Calculated properties

r2SCAN + T-matrix predicts that Sn_Si in zincblende Ge0.5Si0.5 (ordered cell, neutral defect) (remark: not checked against measurements; the real, disordered material conducts heat much less well) has a lowest resonant phonon-scattering frequency, sharp or broad, from the scattering phase shifts of 2.3 THz.

r2SCAN + T-matrix predicts that interstitial Cu in BN (F-43m) (charge +1) (remark: not checked against measurements; the defect's scattering is probably a little low; a charged defect's resonance can depend on the cell's size) has a lowest resonant phonon-scattering frequency, sharp or broad, from the scattering phase shifts of 2.3 THz.

PBEsol (partly with r2SCAN force constants) + T-matrix gives Zr on Hf's site in monoclinic HfO2 (P21/c) (neutral) (remark: not checked against measurements; the host's anharmonic force constants fit less well than usual) a lowest resonant phonon-scattering frequency, sharp or broad, from the scattering phase shifts of 6.3 THz.

r2SCAN + T-matrix gives H_Sb in zincblende GaSb (F-43m, no. 216) (charge q = 0, off-site relaxation of H, quasi-interstitial beside the vacant site) (remark: not checked against measurements; rough, as an atom is too loosely held to be harmonic) a lowest resonant phonon-scattering frequency, sharp or broad, from the scattering phase shifts of 1.2 THz.

r2SCAN + T-matrix gives Cl_Si in diamond cubic Si (Fd-3m, no. 227) (charge state +1) (remark: not checked against measurements; rough, as its electronic state depends on the k-points; rough, as an atom is too loosely held to be harmonic; its structure depends on the supercell's size) a lowest resonant phonon-scattering frequency, sharp or broad, from the scattering phase shifts of 2.0 THz.

r2SCAN + T-matrix predicts that Zn_Ga in corundum-type Ga2O3 (charge state +1, 2 unpaired electrons) (remark: not checked against measurements; the defect's scattering is probably a little low; a charged defect's resonance can depend on the cell's size; leaves out scattering by the defect's spin or reorientation; the change in the bonds probably reaches beyond the atoms calculated; sensitive to a small gap between the defect's levels) has a lowest resonant phonon-scattering frequency, sharp or broad, from the scattering phase shifts of 4.2 THz.

HSE06 (partly with r2SCAN force constants) + T-matrix predicts that Fe_i in cubic C (Fd-3m, no. 227) (charge state +2) (remark: not checked against measurements; from a small supercell, whose images affect the defect strongly) has a lowest resonant phonon-scattering frequency, sharp or broad, from the scattering phase shifts of 4.7 THz.

HSE06 (partly with r2SCAN force constants) + T-matrix gives Sr_Si in 3C-SiC (F-43m, no. 216) (charge state +2, 2 unpaired electrons) (remark: not checked against measurements; the defect's scattering is probably a little low; a charged defect's resonance can depend on the cell's size; leaves out scattering by the defect's spin or reorientation; from a small supercell, whose images affect the defect strongly) a lowest resonant phonon-scattering frequency, sharp or broad, from the scattering phase shifts of 2.9 THz.

HSE06 (partly with r2SCAN force constants) + T-matrix predicts that As_Si in β-Si3N4 (net charge -3, off-centre As in the optimised geometry, akin to an interstitial with an adjacent vacancy) (remark: not checked against measurements; the defect's scattering is probably a little low; a charged defect's resonance can depend on the cell's size; this method makes the pure crystal's conductivity far too high) has a lowest resonant phonon-scattering frequency, sharp or broad, from the scattering phase shifts of 3.0 THz.

r2SCAN + T-matrix gives Cl on P's site in zinc-blende GaP (F-43m) (charge +2) (remark: not checked against measurements; the defect's scattering is probably a little low; a charged defect's resonance can depend on the cell's size) a lowest resonant phonon-scattering frequency, sharp or broad, from the scattering phase shifts of 2.4 THz.

HSE06 (partly with r2SCAN force constants) + T-matrix predicts that F_Te in zincblende ZnTe (q = +1, F displaced from the lattice site after relaxation) (remark: not checked against measurements; the defect's scattering is probably a little low; a charged defect's resonance can depend on the cell's size) has a lowest resonant phonon-scattering frequency, sharp or broad, from the scattering phase shifts of 2.4 THz.

r2SCAN + T-matrix predicts that interstitial Si in zinc-blende BP (F-43m) (charge +2) (remark: not checked against measurements) has a lowest resonant phonon-scattering frequency, sharp or broad, from the scattering phase shifts of 6.1 THz.

HSE06 (partly with r2SCAN force constants) + T-matrix predicts that C_Al in w-AlN (q = -1, C displaced from the lattice site after relaxation) (remark: not checked against measurements; the defect's scattering is probably a little low; a charged defect's resonance can depend on the cell's size) has a lowest resonant phonon-scattering frequency, sharp or broad, from the scattering phase shifts of 6.5 THz.

HSE06 (partly with r2SCAN force constants) + T-matrix gives Be_Sn in cassiterite (SnO2) (q = -2, Be displaced from the lattice site after relaxation) (remark: not checked against measurements; the defect's scattering is probably a little low; a charged defect's resonance can depend on the cell's size) a lowest resonant phonon-scattering frequency, sharp or broad, from the scattering phase shifts of 4.7 THz.

PBEsol (partly with r2SCAN force constants) + T-matrix predicts that Au on Ga's site in wurtzite GaN (P63mc) (charge +1, 3 unpaired electrons) (remark: not checked against measurements; the defect's scattering is probably a little low; a charged defect's resonance can depend on the cell's size; leaves out scattering by the defect's spin or reorientation; from a small supercell, whose images affect the defect strongly) has a lowest resonant phonon-scattering frequency, sharp or broad, from the scattering phase shifts of 2.0 THz.

PBEsol (partly with r2SCAN force constants) + T-matrix predicts that Li on In's site in bixbyite In2O3 (Ia-3) (C2-symmetric In site, charge +1, 1 unpaired electron) (remark: not checked against measurements; the defect's scattering is probably a little low; a charged defect's resonance can depend on the cell's size; leaves out scattering by the defect's spin or reorientation) has a lowest resonant phonon-scattering frequency, sharp or broad, from the scattering phase shifts of 2.1 THz.